Computed values

hydroxylated (001)-oriented monoclinic HfO₂ surface with 7.6 × 10¹⁴ bridging OH/cm², band of the bend of OH bonded to two Hf (mixed with the antisymmetric Hf-O stretch of O bonded to three Hf; the 4th highest in wavenumber of 4 such; one mode per cell) at the reacting site before the step O-H* + (O)2HfCl2* → (O)3HfCl* + HCl (earlier: HfCl4 binds at O-H and loses Cl as HCl, then the grafted group loses Cl as HCl to another O-H; one surface proton had also moved), 1.1 nm² supercell | GGA-PBEsol (remark: not checked against measurements; less sure, as it couples to atoms that were held) | IIR per cell (E ⊥ surface) 17 km/mol
SiH₂I₂ on Ni/Si-terminated NiSi(111) + 1.9 Me-amd/nm² precoverage, 1.54 nm² cell, Me-amd: N,N'-dimethylacetamidinate | RPBE//rev-vdW-DF2 (remark: the same calculation in rev-vdW-DF2 missed its lab check on clean surfaces; a pose with a barely broken bond is lower; an adsorbed state may be short-lived; it may split as it lands; the search may have missed a lower arrangement of the layer; the clean surface's cell may differ in width; it binds differently on the clean surface) | change in adsorption energy relative to the clean surface (positive = weaker binding) 0.14 eV
bare β-Si₃N₄ (0001) surface, Si atom (bonded to 4 O, and to N of the surface) of intact adsorbed Si(OEt)4, θ = 0.67 nm⁻² | PBEsol ΔSCF on r²SCAN+rVV10 geometries (remark: not checked against measurements; the surface is metastable, as it has a lower form; partly dissociated, with a bond stretched by over 18%) | core-level Si 2p3/2 binding-energy shift (relative to Si bonded to 4 O in gaseous Si(OEt)4) 1.05 eV
amorphous gallium-zinc oxide (1:2 Ga:Zn), O atom (bonded to 1 Ga and 2 Zn; 3.57 Å from the defect) at an O vacancy (charge +2; the missing O was bonded to 1 Ga and 2 Zn; nearest metals Ga at 1.9 Å, Zn at 2.6 Å, Zn at 3.0 Å, Ga at 3.0 Å and Zn at 3.6 Å) | HSE06 on r²SCAN geometries (remark: such values missed their lab check; a learned potential made the glass) | C_Q (e²qQ/h) of ¹⁷O 3.39 MHz
clean Ta(110) single-crystal surface, ordered monolayer of the thiol C7H8S (R-SH → RS* + ½ H2, R = benzyl), molecular coverage 3.72 nm⁻², 2 per periodic cell | r²SCAN+rVV10 on rev-vdW-DF2 geometries (remark: not checked against measurements; a ring has leant over, and binds through its carbons) | SAM formation energy per molecule vs the unfunctionalized surface and gas-phase precursor (negative if exothermic) -3.91 eV
a shorted capacitor of polar (Pca21) ZrO2 (111) between Ru(0001) electrodes, 6 cation planes thick, hcp Ru strained to fit the film, abrupt single-domain model, polarization counted from cubic fluorite, with 1/2 F added for each outermost cation at its top interface | PBEsol on r²SCAN+rVV10 geometries (remark: not checked against measurements) | energy of the up-polarized state relative to the down-polarized state -0.28 J m⁻²
Si₂Ta (P6₂22), vanadium replacing Si, chemical-potential range limited by precipitation of the pure elements or by vacancies forming spontaneously, without other compounds as competing phases | RPBE on r²SCAN geometries (remark: not checked against measurements) | heat of solution of bulk vanadium at the Ta-rich limit 0.58 eV | heat of solution of bulk vanadium at the Si-rich limit 1.25 eV
clean Si(111)-2×2 with adatoms, band of the rock of GeH3 bonded to Si (mixed with the motion of the slab's own bonds; 4 modes per cell) at the reacting site after the step Ge2H6(g) → GeH3* + GeH3* (at an adatom and the nearest rest atom (bare Si and bare Si)), 1.5 nm² cell | rev-vdW-DF2 (remark: not checked against measurements; the product may have lower forms) | IIR per cell (E ⊥ surface) 0.0 km/mol